DFT results

Task: estimate the GGA-PBEsol result for w-AlN.
Answer: lowest zone-centre optic mode frequency (negative when imaginary) 235.0 cm^-1

Task: estimate the GGA-PBE result for ScInN2 (space group P3m1).
Answer: static relative permittivity 13.3

Q: What does PW91 give for Sn4SiGe3 (space group Cm)?
A: The average DOS within approximately ±0.2 eV of the Fermi level is 0.110 states/eV per atom.

Task: estimate the GFN1-xTB (tight binding) result for Al6As5Sb (space group P3m1).
Answer: volume per atom 22.3 Å³ per atom